DFT results

1. Sc4GeO8 [C2/m], on the lattice of Ga4GeO8: PBEsol static dielectric constant 14.8